Computed values

## B1 Be6 N4(0001) surface (R3m)
DFT-r2SCAN results
remark: may be polar
surface energy σ: 1.9 J/m^2

## Ni1 Ta1(102) surface (P4/nmm), non-spin-polarized
DFT-r2SCAN results
workfunction: 4.5 eV

## Ag (P-3m1)
r2SCAN+rVV10 results
G-modulus: 27 GPa
Young's modulus E: 74 GPa
measured: Ag (Fm-3m): shear modulus 30.3 GPa (293 K, isotropic aggregate); Ag (fcc, Fm-3m): Young's modulus 76 GPa

## Zr4In2C3 (P-3m1)
r2SCAN+rVV10 results
total magnetic moment per atom: 0.0 Bohr magnetons per atom

## C5 Ti1 W4 (P6̄m2)
DFT-r2SCAN results
formation energy from the elements: -0.4 eV/atom

## ZnHfO3 (R3c)
DFT-r2SCAN results
theoretical density: 8.40 g/cm³
energy relative to competing phases: 70 meV atom⁻¹
atomisation energy per atom: 6.14 eV/atom

## CuAu-I ordered InGaAs2 (P-4m2), (112) surface
DFT-r2SCAN results
surface energy σ: 0.6 J/m^2

## C2 Ca1 N2 Zr3(011̄8) surface (R3̄m)
RPBE results
remark: on (01−18), nearest to Ca and N
RPBE activation energy for NH₃ dissociation from the gas phase: 0.08 eV
ΔE‡(NH₃* dissociation, RPBE): 0.51 eV
DFT-RPBE transition state energy for dissociative chemisorption of NH₃: 0.08 eV
RPBE energy of NH₃ fragments coadsorbed on neighboring sites: -0.60 eV

## Fe2 Rh1 Si6 (Cmmm), non-spin-polarized
DFT-r2SCAN results
formation energy from the elements: -0.2 eV/atom

## Sb1 Sn2 Y3 Zr2(100) surface (Cmcm)
RPBE results
remark: on the Y side of (100), next to Y and Zr
RPBE energy of CH₄ fragments coadsorbed on neighboring sites: -0.43 eV

## Al1 Cu1 Lu2(212) surface (P4/mmm)
DFT-PBEsol results
surface energy σ: 1.5 J/m^2

## As6 Ca1 O24 Th4 (C2)
DFT-r2SCAN results
theoretical density: 6.55 g/cm³
energy relative to competing phases: -2 meV atom⁻¹
atomisation energy per atom: 5.67 eV/atom

## Al2 Cu3 Y1 (Cmmm)
DFT-r2SCAN results
bulk modulus B: 114 GPa

## Ir1 La1 Ru1 Si2 (P4/nmm)
DFT-r2SCAN results
mean atomic volume: 18 Å³/atom

## Al3 Er1 Ge3(0001) surface (R3̄)
DFT-r2SCAN results
workfunction: 2.2 eV

## C1 Si1 (P6₃), neutral Si vacancy, silicon-rich environment
DFT-r2SCAN results
formation energy: 7.1 eV

## CaBeSi2S6 (I4/mcm)
DFT-HSE06 results
theoretical E_gap: 3.8 eV

## corundum-type Ti2O3 (R-3c), ion: Cu, by: interstitial, directions: 1
a learned potential (on structures that it relaxed and DFT didn't) results
MLFF-predicted migration energy Em of Cu_i along the easiest route: 2.35 eV

## Ca1 Cs4 I6 (R3̄c)
r2SCAN+rVV10 results
total magnetic moment per atom: 0.0 Bohr magnetons per atom

## K3NaGe4O6 (R3)
DFT-r2SCAN results
mean atomic volume: 18 Å³/atom

## Fe4 Ni1 Sb4 (I4/m)
DFT-r2SCAN results
total magnetic moment per atom: 1.2 Bohr magnetons per atom

## Mg1 Ni1 O2 (P4/mmm)
r2SCAN+U results
formation energy from the elements: -2.2 eV/atom

## O33 Sn8 W8 (P1), neutral O vacancy, oxygen-rich environment
r2SCAN+U results
formation energy: 0.7 eV

## MgZnSe2 (P-4m2)
DFT-r2SCAN results
formation energy from the elements: -1.2 eV/atom

## Al (P3̄m1)
DFT-r2SCAN results
theoretical density: 2.69 g/cm³
energy relative to competing phases: 52 meV atom⁻¹
atomisation energy per atom: 3.54 eV/atom
density of states at the Fermi energy: 0.36 per eV per atom
measured: Al (Fm-3m): cohesive energy 3.42 eV per atom (sublimation energy); Al (fcc, Fm-3m): density 2.7 g/cm³

## Hf1 In1 Ir2(112) surface (I4/mmm)
DFT-r2SCAN results
surface energy σ: 1.7 J/m^2

## Be2 C3 Si2 (P4̄m2)
DD-r2SCANH results
DD-r²SCANH Eg(min. direct) − Eg(fundamental): 0.03 eV

## Bi1 Ni2 O6 Sc1 (R3)
DFT-HSE06 results
total magnetic moment per atom: 0.0 Bohr magnetons per atom

## In3 O12 Tl3 W1 (R3)
DFT-r2SCAN results
theoretical density: 9.02 g/cm³
energy relative to competing phases: 7 meV atom⁻¹
atomisation energy per atom: 4.42 eV/atom

## Be4 C9 Ti9 (R3̄m)
DFT-r2SCAN results
total magnetic moment per atom: 0.0 Bohr magnetons per atom

## Ba3ZnO (Pnma)
DFT-r2SCAN results
G-modulus: 15 GPa
Young's modulus E: 39 GPa

## N3 Sc3 Zr1 (I4̄3m)
DFT-HSE06 results
theoretical E_gap: 0.0 eV